Computed values

compound, symmetry, method, result
Al4PAs3, I-42m, PBEsol, C33 112.6 GPa; C44 53.20 GPa; Poisson's ratio (Hill) 0.271; Vickers hardness predicted by an empirical model 6.174 GPa; longitudinal acoustic velocity (polycrystalline average) 6.201 km/s; polycrystalline shear wave velocity 3.473 km/s
HgZn2Te3, P3m1, PBEsol, C33 84.93 GPa; C44 17.34 GPa